Relaxed structures from a DFT study of the reaction GeCl3* → GeCl2* + Cl* (decomposition of an adsorbed fragment; the group's Cl moves to a surface Si atom that is two bonds from its site, and its Ge atom bonds to a surface Si atom that is two bonds from its site) at the two atoms of one dimer (Si-GeCl3 and Si-Cl) on otherwise clean Si(001)-2×1

They can include metastable forms and reference structures, such as a clean host or a free molecule. Learned potentials proposed many of the starting structures, and made any amorphous part.

A slab (Cl4GeH32Si112), relaxed in r2SCAN+rVV10 with the first 64 atoms held:
149
Lattice="15.3748 0 0 0 15.3748 0 0 0 25" pbc="T T F"
H 1.922 0.789 6
H 5.766 0.789 6
H 9.609 0.789 6
H 13.453 0.789 6
H 1.922 3.055 6
H 5.766 3.055 6
H 9.609 3.055 6
H 13.453 3.055 6
H 1.922 4.633 6
H 5.766 4.633 6
H 9.609 4.633 6
H 13.453 4.633 6
H 1.922 6.899 6
H 5.766 6.899 6
H 9.609 6.899 6
H 13.453 6.899 6
H 1.922 8.476 6
H 5.766 8.476 6
H 9.609 8.476 6
H 13.453 8.476 6
H 1.922 10.742 6
H 5.766 10.742 6
H 9.609 10.742 6
H 13.453 10.742 6
H 1.922 12.32 6
H 5.766 12.32 6
H 9.609 12.32 6
H 13.453 12.32 6
H 1.922 14.586 6
H 5.766 14.586 6
H 9.609 14.586 6
H 13.453 14.586 6
Si 1.922 1.922 6.968
Si 5.766 1.922 6.968
Si 9.609 1.922 6.968
Si 13.453 1.922 6.968
Si 1.922 5.766 6.968
Si 5.766 5.766 6.968
Si 9.609 5.766 6.968
Si 13.453 5.766 6.968
Si 1.922 9.609 6.968
Si 5.766 9.609 6.968
Si 9.609 9.609 6.968
Si 13.453 9.609 6.968
Si 1.922 13.453 6.968
Si 5.766 13.453 6.968
Si 9.609 13.453 6.968
Si 13.453 13.453 6.968
Si 0 1.922 8.327
Si 3.844 1.922 8.327
Si 7.687 1.922 8.327
Si 11.531 1.922 8.327
Si 0 5.766 8.327
Si 3.844 5.766 8.327
Si 7.687 5.766 8.327
Si 11.531 5.766 8.327
Si 0 9.609 8.327
Si 3.844 9.609 8.327
Si 7.687 9.609 8.327
Si 11.531 9.609 8.327
Si 0 13.453 8.327
Si 3.844 13.453 8.327
Si 7.687 13.453 8.327
Si 11.531 13.453 8.327
Si 3.906 0 9.682
Si 7.672 0 9.687
Si 11.599 0 9.679
Si 15.359 0 9.688
Si 3.865 3.843 9.686
Si 7.629 3.845 9.69
Si 11.544 3.842 9.684
Si 15.319 3.841 9.676
Si 3.903 7.687 9.685
Si 7.655 7.687 9.679
Si 11.587 7.687 9.679
Si 15.361 7.687 9.685
Si 3.865 11.531 9.687
Si 7.628 11.53 9.69
Si 11.543 11.532 9.685
Si 15.318 11.534 9.676
Si 1.954 0.002 10.944
Si 9.647 -0.001 10.936
Si 1.895 3.843 10.938
Si 1.951 7.688 10.95
Si 9.623 7.687 10.926
Si 1.894 11.534 10.938
Si 9.584 3.846 10.957
Si 9.582 11.527 10.958
Si 5.791 0 11.143
Si 13.481 0.001 11.144
Si 13.43 3.829 11.122
Si 13.476 7.688 11.131
Si 13.429 11.546 11.122
Si 5.74 3.846 11.151
Si 5.786 7.688 11.15
Si 5.74 11.528 11.152
Si 1.92 1.925 12.269
Si 9.615 1.914 12.274
Si 1.918 5.761 12.271
Si 9.574 5.78 12.262
Si 1.916 9.616 12.271
Si 9.571 9.592 12.264
Si 1.919 13.453 12.268
Si 9.614 13.459 12.274
Si 13.472 5.748 12.515
Si 13.471 9.627 12.514
Si 5.757 1.918 12.555
Si 13.453 1.923 12.552
Si 5.765 5.768 12.566
Si 5.765 9.607 12.568
Si 5.758 13.457 12.555
Si 13.452 13.453 12.553
Si 11.438 5.777 13.734
Si 11.436 9.599 13.732
Si 3.729 1.817 13.813
Si 11.429 1.8 13.817
Si 0.105 2.033 13.805
Si 7.791 2.009 13.799
Si 0.098 5.636 13.797
Si 7.806 5.689 13.809
Si 3.73 5.867 13.811
Si 3.729 9.513 13.81
Si 0.096 9.738 13.796
Si 7.803 9.681 13.815
Si 0.104 13.343 13.804
Si 7.792 13.361 13.8
Si 3.729 13.563 13.811
Si 11.428 13.575 13.817
Si 0.979 0 14.539
Si 10.493 3.8 14.544
Si 0.937 7.687 14.504
Si 2.84 11.538 14.55
Si 10.492 11.574 14.545
Si 2.842 3.844 14.554
Si 8.695 15.373 14.552
Si 8.409 7.683 14.931
Si 10.811 7.688 14.953
Si 8.283 3.837 15.234
Si 3.14 7.69 15.216
Si 8.283 11.535 15.238
Si 3.2 0.002 15.268
Si 10.922 0 15.289
Si 0.613 3.84 15.279
Si 0.611 11.536 15.276
Cl 11.637 7.698 16.853
Ge 7.827 7.648 17.247
Cl 5.682 7.563 17.484
Cl 8.604 5.947 18.312
Cl 8.486 9.384 18.333

A slab (Cl4GeH32Si112), relaxed in r2SCAN+rVV10 with the first 64 atoms held:
149
Lattice="15.3748 0 0 0 15.3748 0 0 0 25" pbc="T T F"
H 1.922 0.789 6
H 5.766 0.789 6
H 9.609 0.789 6
H 13.453 0.789 6
H 1.922 3.055 6
H 5.766 3.055 6
H 9.609 3.055 6
H 13.453 3.055 6
H 1.922 4.633 6
H 5.766 4.633 6
H 9.609 4.633 6
H 13.453 4.633 6
H 1.922 6.899 6
H 5.766 6.899 6
H 9.609 6.899 6
H 13.453 6.899 6
H 1.922 8.476 6
H 5.766 8.476 6
H 9.609 8.476 6
H 13.453 8.476 6
H 1.922 10.742 6
H 5.766 10.742 6
H 9.609 10.742 6
H 13.453 10.742 6
H 1.922 12.32 6
H 5.766 12.32 6
H 9.609 12.32 6
H 13.453 12.32 6
H 1.922 14.586 6
H 5.766 14.586 6
H 9.609 14.586 6
H 13.453 14.586 6
Si 1.922 1.922 6.968
Si 5.766 1.922 6.968
Si 9.609 1.922 6.968
Si 13.453 1.922 6.968
Si 1.922 5.766 6.968
Si 5.766 5.766 6.968
Si 9.609 5.766 6.968
Si 13.453 5.766 6.968
Si 1.922 9.609 6.968
Si 5.766 9.609 6.968
Si 9.609 9.609 6.968
Si 13.453 9.609 6.968
Si 1.922 13.453 6.968
Si 5.766 13.453 6.968
Si 9.609 13.453 6.968
Si 13.453 13.453 6.968
Si 0 1.922 8.327
Si 3.844 1.922 8.327
Si 7.687 1.922 8.327
Si 11.531 1.922 8.327
Si 0 5.766 8.327
Si 3.844 5.766 8.327
Si 7.687 5.766 8.327
Si 11.531 5.766 8.327
Si 0 9.609 8.327
Si 3.844 9.609 8.327
Si 7.687 9.609 8.327
Si 11.531 9.609 8.327
Si 0 13.453 8.327
Si 3.844 13.453 8.327
Si 7.687 13.453 8.327
Si 11.531 13.453 8.327
Si 15.313 0 9.677
Si 3.903 3.845 9.686
Si 7.661 3.846 9.69
Si 15.353 3.844 9.687
Si 11.567 3.852 9.699
Si 3.859 7.681 9.675
Si 7.637 7.683 9.682
Si 11.57 7.675 9.668
Si 15.33 7.685 9.672
Si 3.898 11.539 9.673
Si 7.668 11.535 9.68
Si 11.601 11.541 9.672
Si 15.364 11.535 9.681
Si 3.869 15.372 9.693
Si 7.634 15.372 9.701
Si 11.524 15.369 9.704
Si 1.892 0.005 10.936
Si 1.948 3.847 10.945
Si 1.9 7.69 10.941
Si 9.614 7.653 10.92
Si 1.953 11.537 10.943
Si 9.647 11.557 10.919
Si 9.607 3.864 10.98
Si 9.568 15.355 11.013
Si 13.423 -0.001 11.128
Si 13.469 3.845 11.14
Si 5.733 7.673 11.119
Si 13.45 7.681 11.116
Si 5.777 11.55 11.122
Si 13.486 11.537 11.129
Si 5.787 3.844 11.153
Si 5.746 15.366 11.165
Si 9.696 9.605 12.146
Si 1.918 1.923 12.267
Si 9.565 1.939 12.3
Si 1.919 5.771 12.272
Si 9.572 5.787 12.325
Si 1.94 9.613 12.266
Si 9.55 13.405 12.349
Si 1.912 13.462 12.265
Si 13.466 1.915 12.539
Si 13.47 5.772 12.539
Si 5.731 9.61 12.475
Si 13.505 9.604 12.508
Si 13.461 13.458 12.54
Si 5.758 1.92 12.565
Si 5.75 5.776 12.562
Si 5.767 13.439 12.587
Si 7.84 9.597 13.51
Si 11.469 9.605 13.695
Si 0.108 1.814 13.806
Si 7.781 1.867 13.825
Si 3.727 2.031 13.808
Si 11.435 1.957 13.783
Si 3.727 5.662 13.81
Si 11.432 5.768 13.77
Si 0.109 5.886 13.811
Si 0.126 9.495 13.793
Si 3.75 9.72 13.805
Si 3.721 13.35 13.804
Si 11.439 13.393 13.805
Si 0.101 13.575 13.803
Si 7.753 5.814 13.864
Si 7.767 13.45 13.92
Si 2.842 0.003 14.546
Si 0.985 3.85 14.537
Si 2.861 7.697 14.548
Si 0.979 11.538 14.516
Si 10.465 15.362 14.569
Si 10.834 7.721 14.932
Si 10.771 11.457 14.934
Si 8.354 3.837 15.004
Si 10.756 3.862 14.956
Si 8.433 7.839 14.952
Si 8.382 11.362 14.959
Si 8.262 0 15.228
Si 3.189 11.534 15.246
Si 0.615 0.005 15.275
Si 3.205 3.846 15.266
Si 0.632 7.698 15.277
Ge 7.834 9.574 16.617
Cl 7.633 3.844 16.947
Cl 11.601 7.764 16.858
Cl 5.658 9.445 16.852
Cl 8.621 9.611 18.634

A slab (Cl4GeH32Si112), relaxed in r2SCAN+rVV10 with the first 64 atoms held:
149
Lattice="15.3748 0 0 0 15.3748 0 0 0 25" pbc="T T F"
H 1.922 0.789 6
H 5.766 0.789 6
H 9.609 0.789 6
H 13.453 0.789 6
H 1.922 3.055 6
H 5.766 3.055 6
H 9.609 3.055 6
H 13.453 3.055 6
H 1.922 4.633 6
H 5.766 4.633 6
H 9.609 4.633 6
H 13.453 4.633 6
H 1.922 6.899 6
H 5.766 6.899 6
H 9.609 6.899 6
H 13.453 6.899 6
H 1.922 8.476 6
H 5.766 8.476 6
H 9.609 8.476 6
H 13.453 8.476 6
H 1.922 10.742 6
H 5.766 10.742 6
H 9.609 10.742 6
H 13.453 10.742 6
H 1.922 12.32 6
H 5.766 12.32 6
H 9.609 12.32 6
H 13.453 12.32 6
H 1.922 14.586 6
H 5.766 14.586 6
H 9.609 14.586 6
H 13.453 14.586 6
Si 1.922 1.922 6.968
Si 5.766 1.922 6.968
Si 9.609 1.922 6.968
Si 13.453 1.922 6.968
Si 1.922 5.766 6.968
Si 5.766 5.766 6.968
Si 9.609 5.766 6.968
Si 13.453 5.766 6.968
Si 1.922 9.609 6.968
Si 5.766 9.609 6.968
Si 9.609 9.609 6.968
Si 13.453 9.609 6.968
Si 1.922 13.453 6.968
Si 5.766 13.453 6.968
Si 9.609 13.453 6.968
Si 13.453 13.453 6.968
Si 0 1.922 8.327
Si 3.844 1.922 8.327
Si 7.687 1.922 8.327
Si 11.531 1.922 8.327
Si 0 5.766 8.327
Si 3.844 5.766 8.327
Si 7.687 5.766 8.327
Si 11.531 5.766 8.327
Si 0 9.609 8.327
Si 3.844 9.609 8.327
Si 7.687 9.609 8.327
Si 11.531 9.609 8.327
Si 0 13.453 8.327
Si 3.844 13.453 8.327
Si 7.687 13.453 8.327
Si 11.531 13.453 8.327
Si 3.861 0 9.688
Si 7.623 0 9.684
Si 11.545 0 9.691
Si 15.31 0 9.683
Si 3.9 3.841 9.678
Si 7.673 3.843 9.686
Si 11.593 3.844 9.687
Si 15.356 3.842 9.684
Si 3.856 7.687 9.683
Si 7.63 7.687 9.678
Si 11.562 7.687 9.68
Si 15.313 7.687 9.681
Si 3.9 11.533 9.678
Si 7.673 11.532 9.685
Si 11.593 11.531 9.687
Si 15.356 11.533 9.684
Si 1.89 0 10.942
Si 9.573 -0.001 10.949
Si 1.949 3.842 10.94
Si 1.89 7.687 10.943
Si 9.592 7.687 10.925
Si 1.949 11.533 10.94
Si 9.637 3.843 10.951
Si 9.637 11.533 10.951
Si 5.74 -0.001 11.148
Si 13.424 0 11.147
Si 5.788 3.833 11.129
Si 13.483 3.843 11.146
Si 5.741 7.687 11.129
Si 13.433 7.687 11.146
Si 5.787 11.542 11.129
Si 13.483 11.532 11.146
Si 1.924 1.922 12.268
Si 9.609 1.921 12.283
Si 1.922 5.762 12.266
Si 9.649 5.776 12.255
Si 1.922 9.613 12.266
Si 9.65 9.599 12.251
Si 1.924 13.453 12.269
Si 9.609 13.453 12.286
Si 5.736 5.758 12.523
Si 5.736 9.617 12.522
Si 5.766 1.923 12.557
Si 13.457 1.921 12.558
Si 13.461 5.763 12.555
Si 13.461 9.612 12.555
Si 5.766 13.45 12.557
Si 13.457 13.454 12.557
Si 7.78 5.768 13.73
Si 7.783 9.604 13.723
Si 0.113 1.816 13.808
Si 7.791 1.806 13.823
Si 3.737 2.034 13.807
Si 11.428 2.024 13.815
Si 3.729 5.657 13.8
Si 11.424 5.69 13.794
Si 0.115 5.876 13.809
Si 0.115 9.498 13.81
Si 3.729 9.719 13.799
Si 11.423 9.686 13.791
Si 3.738 13.341 13.807
Si 11.43 13.35 13.817
Si 0.113 13.557 13.808
Si 7.79 13.563 13.825
Si 2.863 0 14.543
Si 1 3.847 14.541
Si 2.868 7.688 14.549
Si 1.001 11.527 14.541
Si 10.533 -0.001 14.554
Si 8.731 3.805 14.561
Si 8.73 11.564 14.566
Si 8.497 7.687 14.871
Si 10.903 7.689 14.938
Si 0.639 -0.001 15.262
Si 3.225 3.848 15.271
Si 10.945 3.86 15.255
Si 0.637 7.687 15.278
Si 3.227 11.527 15.271
Si 10.947 11.514 15.257
Si 8.306 15.373 15.283
Cl 5.347 7.672 16.881
Cl 11.553 7.695 16.906
Ge 7.522 7.735 17.029
Cl 7.967 9.548 18.093
Cl 8.054 6.07 18.273

A slab (Cl4GeH34Si112), relaxed in r2SCAN+rVV10 with the first 64 atoms held:
151
Lattice="15.3748 0 0 0 15.3748 0 0 0 25" pbc="T T F"
H 1.922 0.789 6
H 5.766 0.789 6
H 9.609 0.789 6
H 13.453 0.789 6
H 1.922 3.055 6
H 5.766 3.055 6
H 9.609 3.055 6
H 13.453 3.055 6
H 1.922 4.633 6
H 5.766 4.633 6
H 9.609 4.633 6
H 13.453 4.633 6
H 1.922 6.899 6
H 5.766 6.899 6
H 9.609 6.899 6
H 13.453 6.899 6
H 1.922 8.476 6
H 5.766 8.476 6
H 9.609 8.476 6
H 13.453 8.476 6
H 1.922 10.742 6
H 5.766 10.742 6
H 9.609 10.742 6
H 13.453 10.742 6
H 1.922 12.32 6
H 5.766 12.32 6
H 9.609 12.32 6
H 13.453 12.32 6
H 1.922 14.586 6
H 5.766 14.586 6
H 9.609 14.586 6
H 13.453 14.586 6
Si 1.922 1.922 6.968
Si 5.766 1.922 6.968
Si 9.609 1.922 6.968
Si 13.453 1.922 6.968
Si 1.922 5.766 6.968
Si 5.766 5.766 6.968
Si 9.609 5.766 6.968
Si 13.453 5.766 6.968
Si 1.922 9.609 6.968
Si 5.766 9.609 6.968
Si 9.609 9.609 6.968
Si 13.453 9.609 6.968
Si 1.922 13.453 6.968
Si 5.766 13.453 6.968
Si 9.609 13.453 6.968
Si 13.453 13.453 6.968
Si 0 1.922 8.327
Si 3.844 1.922 8.327
Si 7.687 1.922 8.327
Si 11.531 1.922 8.327
Si 0 5.766 8.327
Si 3.844 5.766 8.327
Si 7.687 5.766 8.327
Si 11.531 5.766 8.327
Si 0 9.609 8.327
Si 3.844 9.609 8.327
Si 7.687 9.609 8.327
Si 11.531 9.609 8.327
Si 0 13.453 8.327
Si 3.844 13.453 8.327
Si 7.687 13.453 8.327
Si 11.531 13.453 8.327
Si 15.314 0 9.679
Si 3.895 3.847 9.683
Si 7.654 3.848 9.684
Si 15.346 3.842 9.69
Si 11.566 3.851 9.7
Si 3.865 7.681 9.68
Si 7.643 7.684 9.686
Si 11.576 7.675 9.667
Si 15.334 7.685 9.67
Si 3.888 11.537 9.67
Si 7.654 11.531 9.671
Si 11.592 11.543 9.676
Si 15.353 11.536 9.684
Si 3.87 15.371 9.696
Si 7.649 15.372 9.706
Si 11.541 15.369 9.701
Si 1.892 0.006 10.94
Si 1.943 3.847 10.946
Si 1.903 7.69 10.943
Si 9.621 7.656 10.921
Si 1.945 11.537 10.941
Si 9.623 11.555 10.909
Si 9.597 3.869 10.969
Si 9.592 15.358 11.013
Si 13.431 -0.001 11.14
Si 5.779 3.852 11.142
Si 5.742 7.673 11.128
Si 13.456 7.68 11.112
Si 5.768 11.539 11.111
Si 13.476 11.546 11.14
Si 13.465 3.837 11.15
Si 5.758 15.363 11.161
Si 9.702 9.608 12.145
Si 1.918 1.925 12.272
Si 9.63 1.945 12.288
Si 1.921 5.769 12.273
Si 9.586 5.79 12.319
Si 1.942 9.615 12.266
Si 9.595 13.406 12.339
Si 1.908 13.459 12.267
Si 5.743 1.927 12.547
Si 13.47 5.773 12.535
Si 5.737 9.613 12.486
Si 13.505 9.602 12.504
Si 13.445 1.912 12.561
Si 5.755 5.771 12.57
Si 5.751 13.427 12.572
Si 13.435 13.462 12.564
Si 7.854 9.596 13.518
Si 11.47 9.617 13.693
Si 0.102 1.813 13.806
Si 11.413 1.887 13.817
Si 3.726 2.037 13.815
Si 7.781 1.965 13.774
Si 3.728 5.658 13.816
Si 11.435 5.759 13.769
Si 0.109 5.883 13.809
Si 0.125 9.496 13.791
Si 3.749 9.721 13.808
Si 3.716 13.34 13.807
Si 11.404 13.471 13.833
Si 0.092 13.574 13.804
Si 7.771 5.807 13.863
Si 7.752 13.335 13.896
Si 2.848 0.001 14.542
Si 0.98 3.846 14.54
Si 2.86 7.695 14.546
Si 0.976 11.54 14.517
Si 8.717 15.354 14.583
Si 10.852 7.722 14.919
Si 8.451 7.831 14.945
Si 10.853 3.845 15.015
Si 8.441 3.86 15.022
Si 8.466 11.323 14.983
Si 10.866 11.48 14.985
Si 10.924 15.373 15.17
Si 0.625 0.003 15.27
Si 3.201 3.848 15.277
Si 0.632 7.696 15.273
Si 3.187 11.529 15.257
H 11.359 3.874 16.417
H 11.383 11.405 16.381
Ge 7.855 9.551 16.631
Cl 11.614 7.766 16.848
Cl 7.666 3.807 16.945
Cl 5.677 9.459 16.853
Cl 8.63 9.578 18.652

A slab (Cl4GeH32Si112), relaxed in r2SCAN+rVV10 with the first 64 atoms held:
149
Lattice="15.3748 0 0 0 15.3748 0 0 0 25" pbc="T T F"
H 1.922 0.789 6
H 5.766 0.789 6
H 9.609 0.789 6
H 13.453 0.789 6
H 1.922 3.055 6
H 5.766 3.055 6
H 9.609 3.055 6
H 13.453 3.055 6
H 1.922 4.633 6
H 5.766 4.633 6
H 9.609 4.633 6
H 13.453 4.633 6
H 1.922 6.899 6
H 5.766 6.899 6
H 9.609 6.899 6
H 13.453 6.899 6
H 1.922 8.476 6
H 5.766 8.476 6
H 9.609 8.476 6
H 13.453 8.476 6
H 1.922 10.742 6
H 5.766 10.742 6
H 9.609 10.742 6
H 13.453 10.742 6
H 1.922 12.32 6
H 5.766 12.32 6
H 9.609 12.32 6
H 13.453 12.32 6
H 1.922 14.586 6
H 5.766 14.586 6
H 9.609 14.586 6
H 13.453 14.586 6
Si 1.922 1.922 6.968
Si 5.766 1.922 6.968
Si 9.609 1.922 6.968
Si 13.453 1.922 6.968
Si 1.922 5.766 6.968
Si 5.766 5.766 6.968
Si 9.609 5.766 6.968
Si 13.453 5.766 6.968
Si 1.922 9.609 6.968
Si 5.766 9.609 6.968
Si 9.609 9.609 6.968
Si 13.453 9.609 6.968
Si 1.922 13.453 6.968
Si 5.766 13.453 6.968
Si 9.609 13.453 6.968
Si 13.453 13.453 6.968
Si 0 1.922 8.327
Si 3.844 1.922 8.327
Si 7.687 1.922 8.327
Si 11.531 1.922 8.327
Si 0 5.766 8.327
Si 3.844 5.766 8.327
Si 7.687 5.766 8.327
Si 11.531 5.766 8.327
Si 0 9.609 8.327
Si 3.844 9.609 8.327
Si 7.687 9.609 8.327
Si 11.531 9.609 8.327
Si 0 13.453 8.327
Si 3.844 13.453 8.327
Si 7.687 13.453 8.327
Si 11.531 13.453 8.327
Si 15.314 0 9.678
Si 3.897 3.847 9.682
Si 7.659 3.848 9.686
Si 15.347 3.843 9.689
Si 11.565 3.851 9.702
Si 3.862 7.681 9.678
Si 7.638 7.683 9.682
Si 11.572 7.675 9.668
Si 15.334 7.685 9.669
Si 3.89 11.537 9.67
Si 7.659 11.532 9.673
Si 11.592 11.543 9.676
Si 15.354 11.537 9.683
Si 3.87 15.371 9.694
Si 7.65 15.372 9.706
Si 11.536 15.369 9.704
Si 1.893 0.005 10.938
Si 1.944 3.849 10.942
Si 1.902 7.691 10.942
Si 9.614 7.654 10.918
Si 1.946 11.537 10.941
Si 9.627 11.553 10.916
Si 9.599 3.87 10.979
Si 9.589 15.358 11.02
Si 13.432 0 11.137
Si 13.465 3.839 11.149
Si 5.782 3.852 11.142
Si 5.739 7.672 11.124
Si 13.455 7.681 11.11
Si 5.77 11.538 11.112
Si 13.478 11.545 11.138
Si 5.757 15.363 11.159
Si 9.699 9.603 12.146
Si 1.919 1.926 12.267
Si 9.624 1.948 12.301
Si 1.921 5.77 12.271
Si 9.581 5.792 12.325
Si 1.942 9.616 12.265
Si 9.596 13.401 12.349
Si 1.91 13.46 12.266
Si 5.744 1.926 12.544
Si 13.474 5.775 12.532
Si 5.735 9.609 12.483
Si 13.507 9.602 12.501
Si 13.452 1.913 12.557
Si 5.757 5.772 12.569
Si 5.752 13.428 12.571
Si 13.443 13.462 12.559
Si 7.849 9.589 13.516
Si 11.475 9.612 13.689
Si 0.106 1.815 13.804
Si 11.426 1.882 13.817
Si 3.727 2.035 13.808
Si 7.773 1.967 13.785
Si 3.729 5.658 13.811
Si 11.443 5.77 13.763
Si 0.111 5.883 13.809
Si 0.126 9.497 13.79
Si 3.75 9.719 13.806
Si 3.718 13.34 13.806
Si 11.419 13.478 13.833
Si 0.096 13.574 13.802
Si 7.767 5.811 13.87
Si 7.749 13.335 13.9
Si 2.851 0.001 14.539
Si 0.986 3.848 14.538
Si 2.862 7.694 14.543
Si 0.976 11.539 14.517
Si 8.709 15.354 14.579
Si 10.853 7.724 14.926
Si 10.85 11.482 14.931
Si 10.836 3.849 14.952
Si 8.443 3.864 15.022
Si 8.451 7.833 14.951
Si 8.467 11.32 14.976
Si 10.919 15.372 15.161
Si 0.628 0.005 15.266
Si 3.208 3.846 15.271
Si 0.635 7.697 15.271
Si 3.188 11.528 15.254
Ge 7.862 9.556 16.634
Cl 11.618 7.77 16.852
Cl 5.683 9.472 16.854
Cl 7.699 3.818 16.957
Cl 8.631 9.584 18.657

A slab (Cl4GeH32Si112), relaxed in r2SCAN+rVV10 with the first 64 atoms held:
149
Lattice="15.3748 0 0 0 15.3748 0 0 0 25" pbc="T T F"
H 1.922 0.789 6
H 5.766 0.789 6
H 9.609 0.789 6
H 13.453 0.789 6
H 1.922 3.055 6
H 5.766 3.055 6
H 9.609 3.055 6
H 13.453 3.055 6
H 1.922 4.633 6
H 5.766 4.633 6
H 9.609 4.633 6
H 13.453 4.633 6
H 1.922 6.899 6
H 5.766 6.899 6
H 9.609 6.899 6
H 13.453 6.899 6
H 1.922 8.476 6
H 5.766 8.476 6
H 9.609 8.476 6
H 13.453 8.476 6
H 1.922 10.742 6
H 5.766 10.742 6
H 9.609 10.742 6
H 13.453 10.742 6
H 1.922 12.32 6
H 5.766 12.32 6
H 9.609 12.32 6
H 13.453 12.32 6
H 1.922 14.586 6
H 5.766 14.586 6
H 9.609 14.586 6
H 13.453 14.586 6
Si 1.922 1.922 6.968
Si 5.766 1.922 6.968
Si 9.609 1.922 6.968
Si 13.453 1.922 6.968
Si 1.922 5.766 6.968
Si 5.766 5.766 6.968
Si 9.609 5.766 6.968
Si 13.453 5.766 6.968
Si 1.922 9.609 6.968
Si 5.766 9.609 6.968
Si 9.609 9.609 6.968
Si 13.453 9.609 6.968
Si 1.922 13.453 6.968
Si 5.766 13.453 6.968
Si 9.609 13.453 6.968
Si 13.453 13.453 6.968
Si 0 1.922 8.327
Si 3.844 1.922 8.327
Si 7.687 1.922 8.327
Si 11.531 1.922 8.327
Si 0 5.766 8.327
Si 3.844 5.766 8.327
Si 7.687 5.766 8.327
Si 11.531 5.766 8.327
Si 0 9.609 8.327
Si 3.844 9.609 8.327
Si 7.687 9.609 8.327
Si 11.531 9.609 8.327
Si 0 13.453 8.327
Si 3.844 13.453 8.327
Si 7.687 13.453 8.327
Si 11.531 13.453 8.327
Si 15.318 0 9.677
Si 3.896 3.846 9.684
Si 7.649 3.847 9.687
Si 11.553 3.85 9.707
Si 15.344 3.842 9.691
Si 3.871 7.679 9.683
Si 7.644 7.685 9.685
Si 11.582 7.678 9.662
Si 15.339 7.685 9.669
Si 3.885 11.537 9.668
Si 7.653 11.531 9.671
Si 11.591 11.543 9.676
Si 15.352 11.536 9.685
Si 3.875 15.373 9.699
Si 7.647 15.373 9.703
Si 11.547 15.367 9.695
Si 1.895 0.004 10.939
Si 1.942 3.847 10.944
Si 1.907 7.69 10.942
Si 9.629 7.666 10.909
Si 1.943 11.536 10.943
Si 9.623 11.554 10.91
Si 9.583 3.864 10.988
Si 9.596 15.353 10.993
Si 13.456 3.835 11.149
Si 5.748 7.666 11.138
Si 13.46 7.682 11.108
Si 5.764 11.54 11.109
Si 13.474 11.545 11.141
Si 13.436 15.373 11.133
Si 5.777 3.851 11.151
Si 5.763 15.372 11.17
Si 9.7 9.61 12.152
Si 1.916 1.924 12.269
Si 9.595 1.924 12.3
Si 1.921 5.77 12.272
Si 9.551 5.807 12.316
Si 1.94 9.613 12.267
Si 9.587 13.41 12.325
Si 1.904 13.459 12.269
Si 13.478 5.772 12.528
Si 5.732 9.615 12.483
Si 13.506 9.599 12.506
Si 5.76 1.933 12.567
Si 13.447 1.909 12.558
Si 5.772 5.764 12.589
Si 5.747 13.428 12.567
Si 13.435 13.466 12.558
Si 7.844 9.598 13.519
Si 11.475 9.607 13.701
Si 0.102 1.812 13.806
Si 11.421 1.806 13.825
Si 3.727 2.037 13.81
Si 7.783 2.025 13.835
Si 3.73 5.659 13.811
Si 11.44 5.801 13.752
Si 0.111 5.886 13.811
Si 0.125 9.496 13.792
Si 3.748 9.722 13.808
Si 3.714 13.343 13.806
Si 11.397 13.501 13.811
Si 0.088 13.575 13.804
Si 7.784 5.738 13.905
Si 7.747 13.345 13.884
Si 2.849 0.004 14.542
Si 0.977 3.847 14.539
Si 2.862 7.695 14.546
Si 0.97 11.541 14.518
Si 8.684 -0.001 14.586
Si 10.511 3.821 14.56
Si 10.809 7.727 14.939
Si 8.414 7.819 14.939
Si 10.862 11.503 14.942
Si 8.456 11.33 14.979
Si 10.902 15.344 15.237
Si 0.625 0.003 15.27
Si 3.198 3.848 15.269
Si 8.306 3.853 15.267
Si 0.634 7.698 15.276
Si 3.182 11.531 15.252
Ge 7.861 9.553 16.633
Cl 5.677 9.491 16.823
Cl 11.575 7.695 16.862
Cl 11.629 11.479 16.867
Cl 8.592 9.56 18.668
